Simulation summary

formula	space group	case	theory	result
(101)-oriented CoNi4Cu surface	No. 123	d_slab = 4.8 Å	PBEsol+DMFT	largest lasting moment of a d shell in the paramagnet 1.302 μB; largest instantaneous moment of a d shell 1.769 μB; mass enhancement of the quasiparticles 3.797
Fe6SiSnGe	P-6	-	PBEsol+DMFT	largest lasting moment of a d shell in the paramagnet 1.827 μB; largest instantaneous moment of a d shell 2.294 μB; mass enhancement of the quasiparticles 3.939
BaCoS2O8	No. 12	-	PBEsol+DMFT	largest lasting moment of a d shell in the paramagnet 2.876 μB; largest instantaneous moment of a d shell 2.898 μB
Ni2Mo3O8	No. 186	-	PBEsol+DMFT	largest lasting moment of a d shell in the paramagnet 1.906 μB; largest instantaneous moment of a d shell 1.938 μB